Simulation summary

compound, space group, functional, mean Bader effective charge QB of Th [e], mean Bader effective charge QB of Sb [e], mean Bader effective charge QB of N [e]
Th3Sb2N2, C2/m, DFT-r2SCAN, 2.15, -1.46, -1.76